Within DFT-PBEsol, CsLi2As (R-3m) is found to have a bulk modulus B of 20 GPa.